Calculated properties

With HSE06, we obtain for a Ga atom occupying an Al lattice site adjacent to a Li atom occupying an Al lattice site (Ga_Al–Li_Al) in AlN (charge 0, spin 1, about Cs symmetry, nucleus: Al with 4 N at 1.86 to 1.89 Å, 1.89 Å from the atom with the most spin, mean of 2 alike) (remark: the isotropic part lacks core polarization) an aluminum-27 A-tensor principal value closest to zero of -12.9 MHz, a principal ²⁷Al hyperfine coupling of second-largest magnitude of -14.5 MHz and a principal ²⁷Al hyperfine coupling of largest magnitude of -14.9 MHz.

With HSE06, we obtain for a Ga atom occupying an Al lattice site adjacent to a Ga atom occupying an Al lattice site (Ga_Al–Ga_Al) in α-Al2O3 (charge +1, spin 1/2, about C1 symmetry, nucleus: Al with 6 O at 1.82 to 1.99 Å, 1.86 Å from the atom with the most spin) (remark: the isotropic part lacks core polarization) an aluminum-27 A-tensor principal value closest to zero of -24.1 MHz, a principal ²⁷Al hyperfine coupling of second-largest magnitude of -26.6 MHz and a principal ²⁷Al hyperfine coupling of largest magnitude of -27.0 MHz.

With HSE06, we obtain for an Al atom occupying a Sn lattice site adjacent to a N atom occupying an O lattice site (Al_Sn–N_O) in tetragonal rutile SnO2 (charge -1, spin 1/2, about C2v symmetry, nucleus: Al with 5 O at 1.92 to 1.97 Å and 1 N at 2.03 Å, part of the defect, 2.03 Å from the atom with the most spin) (remark: the isotropic part lacks core polarization) an aluminum-27 A-tensor principal value closest to zero of -23.1 MHz, a principal ²⁷Al hyperfine coupling of second-largest magnitude of -24.8 MHz and a principal ²⁷Al hyperfine coupling of largest magnitude of -24.9 MHz.